DFT results

[r²SCAN+rVV10] wurtzite-structure AlN with 33.3% of its cation sites occupied by In, stress-free, one quasi-random Al32In16N48 cell: κ⊥ (static, perpendicular to c, fixed strain) = 9.09, clamped static relative permittivity along the c axis = 10.43
[DFT (PBEsol)] wurtzite-structure GaN with 29.2% of its cation sites occupied by Sc, stress-free, one quasi-random Ga34Sc14N48 cell (remark: not checked against measurements): κ⊥ (static, perpendicular to c, fixed strain) = 11.13, clamped static relative permittivity along the c axis = 13.42